Relaxed structures from a DFT study of Cu on Ga's site at the Sb core of the 90° Shockley partial in GaSb (F-43m)

They can include metastable forms and reference structures, such as a clean host or a free molecule. Learned potentials proposed many of the starting structures, and made any amorphous part.

The defect in the dipole's cell (CuGa287Sb288), relaxed in r2SCAN:
576
Lattice="21.2393 -21.3152 0.0118 23.7565 21.3152 -0.032 0 0 17.3492" pbc="T T T"
Sb 22.115 -18.202 0.013
Ga 24.591 -17.301 0.012
Sb 16.967 -14.638 0.01
Sb 24.484 -14.645 0.009
Ga 19.476 -13.748 0.014
Ga 26.951 -13.705 0.003
Sb 11.879 -11.094 0.021
Sb 19.437 -11.086 0.01
Ga 21.948 -10.206 0.007
Sb 21.974 -7.546 0.012
Ga 24.483 -6.662 0.003
Ga 9.307 -6.613 0.015
Ga 16.98 -6.643 0.002
Sb 31.955 -4.083 0.002
Sb 17.106 -3.981 -0.005
Sb 24.613 -4 0.004
Sb 9.216 -3.943 0.017
Ga 4.146 -3.096 0.018
Ga 19.66 -3.109 0.001
Sb 20.015 -0.461 0
Ga 1.222 0.454 0.033
Sb 22.862 3.101 -0.005
Sb 38.343 3.056 0.004
Sb 15.525 3.237 -0.003
Ga 25.388 4.005 -0.006
Ga 40.837 4.015 -0.01
Ga 18.005 4.057 -0.001
Sb 33.098 6.602 0.023
Sb 18.072 6.689 0.003
Sb 25.506 6.665 -0.004
Ga 28.028 7.545 0
Ga 35.625 7.523 -0.006
Ga 20.557 7.564 -0.004
Sb 20.579 10.21 0
Sb 28.068 10.212 -0.003
Ga 15.611 11.042 0.03
Ga 23.065 11.107 -0.009
Ga 30.583 11.1 0.01
Sb 23.026 13.765 -0.012
Sb 30.559 13.775 -0.006
Ga 18.058 14.564 -0.012
Ga 25.517 14.658 -0.013
Sb 25.407 17.318 -0.019
Ga 20.395 18.177 -0.017
Sb 3.767 -0.439 0.097
Ga 8.596 0.443 0.077
Ga 33.073 3.905 0.068
Sb 15.591 13.677 0.067
Ga 34.452 -3.285 0.173
Ga 14.953 0.677 0.333
Sb 34.981 -0.701 0.695
Ga 12.662 0.67 1.332
Sb 37.622 -0.668 1.917
Sb 13.229 -3.851 2.005
Sb 11.878 3.162 2.025
Sb 30.628 -11.089 2.141
Ga 28.22 -6.688 2.147
Ga 13.171 -6.544 2.096
Ga 15.86 -3.041 2.143
Sb 31.104 -0.513 2.115
Ga 26.287 0.45 2.089
Ga 42.504 0.47 2.139
Ga 7.029 4.067 2.121
Ga 14.295 4.145 2.133
Ga 9.418 7.599 2.101
Sb 21.649 17.287 2.15
Ga 24.117 18.196 2.148
Sb 18.381 -18.193 2.178
Ga 20.87 -17.29 2.182
Sb 20.746 -14.638 2.178
Sb 28.187 -14.611 2.152
Ga 15.651 -13.794 2.18
Ga 23.239 -13.751 2.174
Sb 15.646 -11.104 2.172
Sb 23.198 -11.096 2.171
Ga 33.134 -10.287 2.16
Ga 10.621 -10.16 2.193
Ga 18.17 -10.206 2.181
Ga 25.69 -10.2 2.169
Sb 33.111 -7.663 2.165
Sb 10.633 -7.459 2.18
Sb 18.205 -7.532 2.189
Sb 25.716 -7.55 2.168
Ga 20.734 -6.659 2.181
Sb 5.455 -3.961 2.194
Sb 20.866 -3.995 2.185
Sb 28.304 -4.027 2.161
Ga 37.996 -3.286 2.166
Ga 30.804 -3.178 2.175
Ga 23.397 -3.099 2.167
Ga 7.964 -3.015 2.228
Sb 16.413 -0.423 2.241
Sb 23.734 -0.448 2.15
Ga 18.909 0.447 2.202
Ga 5.078 0.466 2.248
Sb 4.592 3.109 2.17
Sb 19.157 3.102 2.17
Sb 26.642 3.1 2.151
Ga 36.927 3.854 2.166
Ga 21.654 3.998 2.167
Ga 29.212 3.961 2.16
Sb 29.298 6.64 2.162
Sb 36.881 6.567 2.156
Sb 21.771 6.654 2.165
Sb 14.355 6.757 2.168
Ga 31.841 7.504 2.204
Ga 16.854 7.556 2.175
Ga 24.268 7.559 2.165
Sb 16.86 10.188 2.189
Sb 24.31 10.22 2.163
Sb 31.868 10.203 2.177
Ga 19.336 11.082 2.171
Ga 26.813 11.116 2.163
Sb 19.299 13.729 2.17
Sb 26.792 13.781 2.158
Ga 21.77 14.633 2.162
Ga 29.298 14.686 2.165
Sb 23.77 20.855 2.158
Ga 35.589 -6.83 2.273
Sb 34.285 3 2.29
Sb 35.552 -4.195 2.369
Sb 7.669 -0.35 2.412
Ga 33.547 0.429 2.612
Sb 12.67 -0.367 3.867
Ga 12.073 -2.966 4.226
Sb 41.221 -0.467 4.245
Ga 29.877 0.431 4.238
Ga 38.643 0.444 4.199
Ga 10.673 4.112 4.225
Sb 22.123 -18.199 4.35
Sb 16.964 -14.65 4.343
Sb 24.478 -14.648 4.343
Ga 19.475 -13.758 4.344
Ga 26.957 -13.758 4.337
Sb 19.443 -11.097 4.342
Sb 26.907 -11.113 4.336
Ga 29.394 -10.25 4.321
Ga 14.389 -10.156 4.33
Ga 21.952 -10.213 4.34
Sb 21.987 -7.555 4.339
Sb 29.381 -7.618 4.33
Sb 14.406 -7.46 4.304
Ga 31.889 -6.863 4.335
Ga 24.495 -6.662 4.336
Sb 31.876 -4.243 4.333
Sb 24.611 -4.004 4.332
Ga 19.624 -3.085 4.349
Ga 27.121 -3.121 4.329
Sb 27.387 -0.462 4.301
Ga 1.243 0.464 4.327
Sb 15.445 3.105 4.277
Sb 22.875 3.102 4.332
Sb 38.313 3.091 4.319
Sb 8.202 3.233 4.322
Ga 17.934 3.982 4.334
Ga 25.402 4.002 4.323
Ga 40.834 4.004 4.307
Sb 18.045 6.634 4.34
Sb 10.655 6.741 4.256
Sb 25.521 6.668 4.327
Ga 20.533 7.529 4.333
Ga 35.626 7.507 4.335
Ga 13.133 7.597 4.337
Ga 28.042 7.561 4.325
Sb 13.12 10.218 4.341
Sb 20.57 10.181 4.332
Sb 28.091 10.236 4.327
Ga 23.053 11.09 4.333
Ga 30.612 11.146 4.336
Sb 23.021 13.748 4.329
Sb 30.621 13.837 4.328
Ga 18.057 14.587 4.346
Ga 25.508 14.643 4.325
Sb 25.386 17.301 4.318
Ga 20.403 18.195 4.314
Ga 24.599 -17.297 4.351
Sb 11.879 -11.105 4.354
Ga 16.951 -6.605 4.353
Ga 9.387 -6.495 4.357
Sb 39.212 -4.08 4.361
Sb 17.047 -3.931 4.362
Sb 9.41 -3.781 4.359
Ga 4.114 -3.111 4.351
Sb 3.753 -0.452 4.351
Sb 19.994 -0.439 4.422
Ga 15.156 0.434 4.392
Ga 22.547 0.451 4.358
Sb 30.437 3.053 4.356
Sb 33.091 6.59 4.404
Ga 15.623 11.027 4.365
Sb 15.606 13.654 4.405
Ga 34.288 -3.306 4.542
Ga 33.056 3.891 4.465
Ga 8.784 0.666 4.683
Sb 33.799 -0.708 5.069
Ga 11.068 0.656 5.69
Sb 31.146 -0.688 6.263
Sb 37.659 -0.514 6.432
Ga 42.485 0.456 6.417
Sb 11.825 3.145 6.374
Ga 9.428 7.586 6.444
Sb 18.355 -18.204 6.513
Ga 20.851 -17.304 6.517
Sb 20.734 -14.648 6.517
Sb 28.186 -14.603 6.522
Ga 23.231 -13.762 6.515
Ga 15.698 -13.743 6.51
Sb 15.669 -11.07 6.495
Sb 23.187 -11.107 6.513
Sb 30.631 -11.094 6.494
Ga 33.125 -10.253 6.522
Ga 10.622 -10.166 6.522
Ga 18.19 -10.194 6.508
Ga 25.68 -10.216 6.505
Sb 25.698 -7.568 6.509
Sb 33.106 -7.628 6.531
Sb 10.632 -7.467 6.522
Sb 18.223 -7.531 6.502
Ga 20.748 -6.658 6.504
Ga 28.201 -6.725 6.517
Ga 13.166 -6.548 6.492
Sb 28.255 -4.077 6.507
Sb 5.429 -3.995 6.51
Sb 20.88 -4 6.502
Sb 13.217 -3.853 6.479
Ga 30.751 -3.295 6.496
Ga 37.953 -3.183 6.511
Ga 23.41 -3.105 6.505
Ga 7.925 -3.041 6.507
Sb 23.757 -0.456 6.515
Ga 26.268 0.468 6.495
Sb 4.592 3.123 6.509
Sb 19.133 3.091 6.507
Sb 26.623 3.115 6.502
Ga 14.312 4.007 6.463
Ga 21.645 3.985 6.498
Ga 29.174 3.999 6.496
Ga 37.033 3.983 6.526
Ga 7.04 4.078 6.518
Sb 21.764 6.647 6.502
Sb 14.335 6.655 6.485
Sb 29.284 6.666 6.504
Sb 36.946 6.654 6.502
Ga 16.825 7.522 6.508
Ga 24.266 7.544 6.496
Ga 31.819 7.542 6.54
Sb 16.851 10.161 6.528
Sb 24.306 10.206 6.499
Sb 31.86 10.227 6.514
Ga 19.332 11.054 6.499
Ga 26.81 11.097 6.497
Sb 19.309 13.7 6.495
Sb 26.78 13.762 6.493
Ga 21.769 14.64 6.492
Ga 29.284 14.658 6.491
Sb 21.654 17.3 6.487
Ga 24.125 18.207 6.486
Sb 23.795 20.871 6.462
Ga 35.597 -6.819 6.58
Ga 15.813 -3.003 6.554
Sb 7.333 -0.424 6.612
Ga 4.852 0.462 6.556
Ga 18.683 0.451 6.582
Sb 34.516 3.052 6.636
Sb 35.559 -4.185 6.655
Sb 16.077 -0.343 6.736
Ga 35.23 0.474 6.955
Sb 11.065 -0.401 8.203
Ga 30.145 0.439 8.546
Sb 14.441 -7.508 8.639
Ga 11.72 -2.997 8.553
Sb 27.558 -0.467 8.595
Sb 41.381 -0.47 8.624
Ga 38.894 0.426 8.553
Sb 30.476 3.086 8.636
Ga 10.689 4.096 8.559
Sb 10.647 6.727 8.614
Ga 13.136 7.56 8.649
Sb 22.115 -18.202 8.687
Ga 24.592 -17.3 8.686
Sb 16.967 -14.638 8.685
Sb 24.484 -14.645 8.683
Ga 19.476 -13.748 8.687
Ga 26.951 -13.705 8.677
Sb 11.879 -11.094 8.695
Sb 19.438 -11.085 8.683
Sb 26.922 -11.066 8.678
Ga 14.401 -10.189 8.668
Ga 21.948 -10.205 8.681
Ga 29.418 -10.194 8.669
Sb 29.437 -7.551 8.692
Sb 21.975 -7.545 8.678
Ga 24.484 -6.662 8.679
Ga 31.962 -6.747 8.734
Ga 9.306 -6.614 8.691
Ga 16.98 -6.643 8.675
Sb 31.952 -4.081 8.712
Sb 39.203 -4.11 8.655
Sb 17.106 -3.98 8.669
Sb 24.614 -4 8.677
Sb 9.216 -3.945 8.692
Ga 4.147 -3.096 8.693
Ga 19.659 -3.108 8.677
Ga 27.131 -3.114 8.681
Sb 20.015 -0.461 8.676
Ga 1.222 0.454 8.707
Ga 22.531 0.453 8.66
Sb 8.267 3.122 8.658
Sb 22.862 3.101 8.671
Sb 38.344 3.057 8.68
Sb 15.525 3.237 8.674
Ga 33.075 3.904 8.745
Ga 25.387 4.006 8.671
Ga 40.838 4.016 8.665
Ga 18.005 4.058 8.676
Sb 33.098 6.602 8.698
Sb 18.072 6.689 8.68
Sb 25.506 6.666 8.672
Ga 28.027 7.545 8.676
Ga 35.625 7.523 8.669
Ga 20.557 7.565 8.671
Sb 13.124 10.188 8.663
Sb 20.579 10.211 8.676
Sb 28.067 10.212 8.673
Ga 15.613 11.041 8.69
Ga 23.064 11.108 8.666
Ga 30.583 11.1 8.686
Sb 15.593 13.674 8.736
Sb 23.026 13.765 8.665
Sb 30.558 13.774 8.67
Ga 18.058 14.563 8.652
Ga 25.517 14.658 8.663
Sb 25.407 17.318 8.656
Ga 20.396 18.178 8.657
Sb 3.767 -0.439 8.772
Ga 8.596 0.442 8.752
Ga 34.449 -3.288 8.876
Ga 14.956 0.678 9.01
Sb 34.978 -0.702 9.378
Ga 12.664 0.671 10.007
Sb 37.622 -0.675 10.592
Sb 13.23 -3.851 10.68
Sb 11.878 3.164 10.701
Sb 28.189 -14.602 10.828
Ga 23.238 -13.752 10.848
Sb 15.647 -11.103 10.846
Sb 23.194 -11.099 10.845
Sb 30.639 -11.068 10.837
Ga 25.684 -10.199 10.85
Ga 33.138 -10.219 10.824
Sb 25.705 -7.551 10.84
Ga 13.172 -6.544 10.771
Sb 28.313 -4.042 10.838
Ga 37.985 -3.295 10.843
Ga 23.399 -3.102 10.845
Ga 15.861 -3.041 10.818
Sb 23.735 -0.45 10.825
Sb 31.108 -0.52 10.791
Ga 26.289 0.449 10.768
Ga 42.503 0.469 10.814
Sb 4.594 3.114 10.844
Sb 19.157 3.103 10.846
Sb 26.643 3.099 10.826
Ga 36.927 3.856 10.842
Ga 21.654 4 10.843
Ga 29.213 3.959 10.836
Ga 7.032 4.073 10.794
Ga 14.294 4.151 10.809
Sb 29.299 6.638 10.837
Sb 36.881 6.568 10.83
Sb 21.769 6.656 10.841
Sb 14.352 6.765 10.846
Ga 9.421 7.614 10.779
Ga 16.851 7.565 10.849
Ga 24.267 7.56 10.84
Sb 24.308 10.222 10.839
Ga 19.329 11.085 10.843
Ga 26.813 11.116 10.839
Sb 19.288 13.732 10.844
Sb 26.79 13.782 10.835
Ga 21.762 14.633 10.835
Ga 29.298 14.686 10.841
Sb 21.648 17.288 10.825
Ga 24.118 18.196 10.822
Sb 23.769 20.856 10.832
Sb 18.381 -18.194 10.854
Ga 20.871 -17.291 10.856
Sb 20.745 -14.639 10.852
Ga 15.651 -13.794 10.854
Ga 10.622 -10.16 10.867
Ga 18.171 -10.206 10.855
Sb 33.051 -7.607 10.948
Sb 10.635 -7.459 10.854
Sb 18.207 -7.532 10.86
Ga 35.541 -6.863 10.925
Ga 20.736 -6.66 10.852
Ga 28.212 -6.711 10.889
Sb 5.456 -3.961 10.869
Sb 20.868 -3.996 10.858
Ga 30.82 -3.192 10.919
Ga 7.965 -3.014 10.903
Sb 16.415 -0.423 10.917
Ga 18.91 0.448 10.878
Ga 5.078 0.468 10.922
Ga 31.841 7.504 10.879
Sb 16.85 10.196 10.865
Sb 31.869 10.203 10.852
Sb 34.288 2.998 10.965
Sb 35.549 -4.219 11.056
Sb 7.668 -0.349 11.087
Ga 33.544 0.427 11.299
Sb 12.672 -0.366 12.541
Ga 12.074 -2.966 12.901
Sb 41.218 -0.469 12.92
Ga 29.88 0.426 12.913
Ga 38.639 0.44 12.872
Ga 10.675 4.114 12.901
Sb 10.654 6.75 12.933
Sb 22.124 -18.197 13.024
Ga 24.602 -17.294 13.025
Sb 16.963 -14.651 13.017
Sb 24.479 -14.644 13.018
Ga 19.474 -13.76 13.019
Ga 26.96 -13.748 13.011
Sb 11.88 -11.105 13.029
Sb 19.44 -11.098 13.017
Sb 26.914 -11.102 13.01
Ga 14.39 -10.157 13.004
Ga 21.949 -10.216 13.015
Ga 29.387 -10.177 12.996
Sb 21.981 -7.557 13.014
Sb 29.497 -7.551 13.006
Sb 14.409 -7.461 12.978
Cu 31.885 -6.87 13.014
Ga 24.486 -6.668 13.01
Ga 16.956 -6.606 13.027
Ga 9.388 -6.496 13.031
Sb 31.868 -4.377 13.006
Sb 39.209 -4.083 13.036
Sb 24.614 -4.009 13.007
Sb 17.049 -3.933 13.037
Sb 9.411 -3.781 13.033
Ga 4.116 -3.11 13.026
Ga 19.626 -3.087 13.024
Ga 27.128 -3.132 13.002
Sb 27.391 -0.47 12.975
Sb 3.753 -0.449 13.026
Ga 22.549 0.449 13.033
Ga 1.242 0.465 13.003
Sb 30.44 3.049 13.031
Sb 15.445 3.109 12.952
Sb 22.876 3.102 13.007
Sb 38.312 3.089 12.994
Sb 8.201 3.239 12.996
Ga 17.934 3.988 13.009
Ga 25.403 4.001 12.998
Ga 40.833 4.002 12.982
Sb 18.041 6.642 13.015
Sb 25.521 6.668 13.001
Ga 20.531 7.533 13.007
Ga 35.626 7.507 13.009
Ga 13.129 7.62 13.011
Ga 28.043 7.559 13
Sb 13.1 10.246 13.014
Sb 20.563 10.186 13.007
Sb 28.091 10.235 13.001
Ga 15.607 11.042 13.04
Ga 23.049 11.092 13.007
Ga 30.612 11.145 13.011
Sb 23.014 13.75 13.004
Sb 30.622 13.837 13.002
Ga 18.034 14.581 13.02
Ga 25.504 14.644 13
Sb 25.385 17.302 12.993
Ga 20.4 18.193 12.988
Sb 19.996 -0.44 13.097
Ga 15.158 0.436 13.067
Ga 33.057 3.89 13.138
Sb 33.092 6.591 13.078
Sb 15.577 13.668 13.079
Ga 34.233 -3.343 13.212
Ga 8.785 0.67 13.355
Sb 33.8 -0.73 13.743
Ga 11.07 0.658 14.361
Sb 31.143 -0.704 14.933
Sb 11.828 3.147 15.049
Sb 30.641 -11.07 15.148
Sb 33.052 -7.569 15.097
Ga 28.19 -6.752 15.124
Ga 30.759 -3.318 15.11
Sb 37.654 -0.518 15.107
Ga 42.483 0.454 15.092
Ga 14.314 4.015 15.136
Ga 9.429 7.605 15.118
Sb 23.794 20.871 15.137
Sb 18.353 -18.206 15.187
Ga 20.851 -17.306 15.192
Sb 20.732 -14.65 15.192
Sb 28.188 -14.594 15.196
Ga 23.229 -13.765 15.19
Ga 15.697 -13.744 15.185
Sb 15.669 -11.07 15.17
Sb 23.183 -11.11 15.188
Ga 10.622 -10.167 15.197
Ga 18.19 -10.196 15.183
Ga 25.673 -10.216 15.174
Ga 33.129 -10.187 15.205
Sb 25.684 -7.57 15.186
Sb 10.634 -7.467 15.196
Sb 18.224 -7.532 15.179
Ga 20.749 -6.66 15.182
Ga 13.168 -6.549 15.166
Sb 28.259 -4.095 15.179
Sb 5.429 -3.992 15.185
Sb 20.881 -4.002 15.177
Sb 13.218 -3.853 15.153
Ga 37.941 -3.189 15.181
Ga 23.412 -3.109 15.176
Ga 7.927 -3.039 15.181
Ga 15.815 -3.004 15.228
Sb 23.759 -0.459 15.189
Ga 4.853 0.464 15.231
Ga 26.27 0.465 15.166
Sb 4.593 3.128 15.184
Sb 19.133 3.092 15.18
Sb 26.624 3.113 15.176
Ga 21.645 3.986 15.171
Ga 29.175 3.996 15.169
Ga 37.031 3.982 15.2
Ga 7.044 4.083 15.194
Sb 21.763 6.648 15.175
Sb 14.332 6.665 15.156
Sb 29.284 6.664 15.178
Sb 36.945 6.654 15.177
Ga 16.822 7.531 15.184
Ga 24.266 7.545 15.17
Ga 31.819 7.542 15.214
Sb 16.84 10.171 15.203
Sb 24.305 10.207 15.172
Sb 31.861 10.226 15.188
Ga 19.325 11.056 15.177
Ga 26.81 11.097 15.171
Sb 19.296 13.702 15.171
Sb 26.78 13.763 15.166
Ga 21.76 14.639 15.169
Ga 29.284 14.659 15.165
Sb 21.652 17.3 15.161
Ga 24.124 18.207 15.161
Ga 35.546 -6.851 15.275
Sb 35.553 -4.203 15.312
Sb 7.333 -0.42 15.285
Ga 18.684 0.451 15.255
Sb 34.514 3.051 15.308
Sb 16.078 -0.344 15.41
Ga 35.223 0.471 15.619
Sb 11.065 -0.4 16.874
Ga 11.721 -2.997 17.227
Ga 30.148 0.436 17.205
Ga 38.894 0.426 17.222
Ga 10.689 4.097 17.232
Sb 26.922 -11.066 17.346
Ga 14.401 -10.19 17.343
Ga 29.418 -10.193 17.32
Sb 14.441 -7.509 17.315
Sb 29.437 -7.55 17.323
Ga 31.963 -6.75 17.324
Sb 39.201 -4.109 17.325
Ga 27.13 -3.114 17.334
Sb 27.559 -0.468 17.268
Sb 41.38 -0.471 17.299
Ga 22.531 0.452 17.332
Sb 8.266 3.123 17.332
Sb 30.475 3.084 17.311
Sb 10.646 6.728 17.282
Ga 13.136 7.56 17.325
Sb 13.123 10.188 17.327
